DFT results

Within transition-state theory on ωB97M-V//r²SCAN+rVV10, tetrakis(dimethylamido)hafnium adsorbed on a full inhibitor layer of aniline (bound by aniline → C6H6N* + H*; 1.7 per nm²), less one molecule per cell, on bare amorphous HfO2 (1.19 nm² cell, gas at 10 Pa) (remark: not checked against measurements; one patch of a glass that a learned potential made; the reference layer relaxed to a lower form; with estimated vibrations) is found to have a log10 of the equilibrium fractional coverage by the intact molecule at 250 °C, ignoring reactions of 0.0.